Calculated properties

According to DFT-PBEsol, GeSnSeTe [R$\bar{3}$m, No. 166] has a density of 6.355 g/cm³, a mean distance to the nearest neighbour of 2.917 Å, a lattice constant a of 4.187 Å, a lattice constant c of 41.09 Å and a mean distance from the Ge site to its 6 nearest neighbours of 2.898 Å.
At the DFT-r2SCAN level, intermetallic LuGa$_3$Al$_2$ [P$\bar{3}$m1, No. 164] shows a density of 6.816 g/cm³, a mean distance to the nearest neighbour of 2.723 Å, a lattice constant a of 4.497 Å, a lattice constant c of 6.093 Å and a mean distance from the Lu site to its 14 nearest neighbours of 3.087 Å.
At the rVV10 level, V$_2$Se$_2$BrCl [Pm, No. 6] shows a density of 4.571 g/cm³, a mean distance to the nearest neighbour of 2.494 Å, a mean distance from Br to its 3 nearest neighbours of 2.686 Å and a mean distance from Cl to its 3 nearest neighbours of 2.569 Å.
At the DFT-r2SCAN level, intermetallic MgYScNi$_2$ [I$\bar{4}$m2, No. 119] shows a density of 4.839 g/cm³, a mean distance to the nearest neighbour of 2.587 Å, a lattice constant a of 4.100 Å, a lattice constant c of 11.25 Å and a mean distance from the Ni site to its 5 nearest neighbours of 2.574 Å.
According to r2SCAN+rVV10, Ti$_2$MoS$_5$Se [P3m1, No. 156] has a density of 4.158 g/cm³, a mean distance to the nearest neighbour of 2.429 Å, a lattice constant a of 3.370 Å, a lattice constant c of 17.50 Å and a mean distance from the Mo site to its 6 nearest neighbours of 2.441 Å.
According to HSE06+D3, Hf$_3$Se$_2$S$_3$Te [P1, No. 1] has a density of 6.674 g/cm³, a mean distance to the nearest neighbour of 2.592 Å, a lattice constant a of 6.415 Å, a lattice constant b of 6.418 Å, a lattice constant c of 7.310 Å and a mean distance from Se to its 3 nearest neighbours of 2.663 Å.
At the r2SCAN+D3(BJ) level, Sn$_4$Se$_5$S [P2/m, No. 10] shows a density of 5.872 g/cm³, a mean distance to the nearest neighbour of 2.754 Å, a lattice constant a of 6.886 Å, a lattice constant b of 3.966 Å, a lattice constant c of 9.605 Å and a β of the conventional cell of 103.5 °.
According to DFT-r2SCAN, intermetallic La$_4$Cd$_3$Ga [R$\bar{3}$m, No. 166] has a density of 6.780 g/cm³, a mean distance to the nearest neighbour of 3.293 Å, a lattice constant a of 5.499 Å, a lattice constant c of 27.00 Å and a mean distance from the Cd site to its 8 nearest neighbours of 3.399 Å.
According to DFT-r2SCAN, intermetallic ZrNbAl$_6$ [Cmmm, No. 65] has a density of 4.336 g/cm³, a mean distance to the nearest neighbour of 2.733 Å, a lattice constant a of 5.487 Å, a lattice constant b of 8.786 Å, a lattice constant c of 5.497 Å and a mean distance from the Zr site to its 12 nearest neighbours of 2.874 Å.
At the DFT-r2SCAN level, InGa$_5$Sb$_4$As$_2$ [P1, No. 1] shows a density of 5.503 g/cm³, a mean distance to the nearest neighbour of 2.545 Å, a lattice constant a of 7.402 Å, a lattice constant b of 7.404 Å, a lattice constant c of 7.408 Å and a mean distance from the Sb site to its 4 nearest neighbours of 2.676 Å.
At the DFT-r2SCAN level, intermetallic Nb$_6$Cu$_5$Rh [C2/m, No. 12] shows a density of 9.067 g/cm³, a mean distance to the nearest neighbour of 2.724 Å, a lattice constant a of 9.688 Å, a lattice constant b of 5.454 Å, a lattice constant c of 7.570 Å and a β of the conventional cell of 116.4 °.
According to DFT-r2SCAN, CsRbK$_2$CdAs$_2$ [R3m, No. 160] has a density of 3.123 g/cm³, a mean distance to the nearest neighbour of 3.101 Å, a lattice constant a of 5.906 Å, a lattice constant c of 29.51 Å and a mean distance from the Cd site to its 2 nearest neighbours of 2.481 Å.
At the DFT-HSE06 level, the beryllium mercury cadmium sulfide BeHg$_2$Cd$_2$S$_5$ [Imm2, No. 44] shows a density of 5.728 g/cm³, a mean distance to the nearest neighbour of 2.440 Å, a lattice constant a of 3.959 Å, a lattice constant b of 3.963 Å, a lattice constant c of 29.39 Å and a mean distance from the Be site to its 4 nearest neighbours of 2.226 Å.
At the DFT-r2SCAN level, VPtGa [P-62m] (remark: doubtful) shows a density of 12.03 g/cm³, a lattice constant a of 7.383 Å, a lattice constant c of 2.769 Å and a mean distance from the Pt site to its 11 nearest neighbours of 2.686 Å.
At the DFT-r2SCAN level, AlB$_3$N$_2$As$_2$ [Cmm2, No. 35] shows a density of 4.603 g/cm³, a mean distance to the nearest neighbour of 1.765 Å, a lattice constant a of 5.424 Å, a lattice constant b of 6.559 Å, a lattice constant c of 4.812 Å and a mean distance from N to its 4 nearest neighbours of 1.692 Å.
At the DFT-r2SCAN level, intermetallic HfTa$_3$Ti$_6$Ir$_2$ [R3m, No. 160] shows a density of 11.36 g/cm³, a mean distance to the nearest neighbour of 2.701 Å, a lattice constant a of 5.349 Å, a lattice constant c of 24.67 Å, a mean distance from Ta to its 16 nearest neighbours of 3.105 Å and a mean distance from Hf to its 16 nearest neighbours of 3.124 Å.
According to DFT-r2SCAN, Ca2Pd2Sn [Immm] has a density of 5.981 g/cm³, a mean distance to the nearest neighbour of 2.844 Å, a lattice constant a of 4.495 Å, a lattice constant b of 5.736 Å, a lattice constant c of 8.867 Å and a mean distance from the Sn site to its 4 nearest neighbours of 2.706 Å.
At the DFT-r2SCAN level, LaCN$_2$I [P2$_1$/m, No. 11] shows a density of 5.411 g/cm³, a mean distance to the nearest neighbour of 1.914 Å, a lattice constant a of 5.505 Å, a lattice constant b of 4.180 Å, a lattice constant c of 8.256 Å and a β of the conventional cell of 98.87 °.
According to r2SCAN+D3(BJ), Ge3S5Se [Cm] has a density of 4.158 g/cm³, a mean distance to the nearest neighbour of 2.410 Å, a lattice constant a of 13.29 Å, a lattice constant b of 3.442 Å, a lattice constant c of 8.408 Å and a β of the conventional cell of 108.4 °.
At the DFT-r2SCAN level, TiHf2 [Cmmm] shows a density of 10.89 g/cm³, a mean distance to the nearest neighbour of 2.945 Å, a lattice constant a of 5.085 Å, a lattice constant b of 15.37 Å, a lattice constant c of 3.160 Å and a mean distance from the Hf site to its first shell of neighbours of 3.102 Å.
At the DFT-r2SCAN level, FePO [P2$_1$/c, No. 14] shows a density of 5.198 g/cm³, a mean distance to the nearest neighbour of 1.801 Å, a lattice constant a of 5.179 Å, a lattice constant b of 5.076 Å, a lattice constant c of 5.123 Å and a β of the conventional cell of 102.7 °.
At the DFT-r2SCAN level, intermetallic Ta$_3$Au [P4/mmm, No. 123] shows a density of 17.31 g/cm³, a mean distance to the nearest neighbour of 2.836 Å, a lattice constant a of 3.374 Å, a lattice constant c of 6.236 Å and a mean distance from the Ta site to its 14 nearest neighbours of 3.033 Å.
According to DFT-r2SCAN, the nickel indium antimonide Ni$_2$InSb [P$\bar{6}$m2, No. 187] has a density of 8.609 g/cm³, a mean distance to the nearest neighbour of 2.535 Å, a lattice constant a of 3.943 Å, a lattice constant c of 5.071 Å and a mean distance from the In site to its 6 nearest neighbours of 2.623 Å.
According to DFT-r2SCAN, the strontium calcium scandium oxide SrCaSc$_4$O$_8$ [F$\bar{4}$3m, No. 216] has a density of 3.759 g/cm³, a mean distance to the nearest neighbour of 2.151 Å, a lattice constant a of 9.164 Å, a mean distance from Ca to its 4 nearest neighbours of 2.240 Å and a mean distance from Sr to its 4 nearest neighbours of 2.306 Å.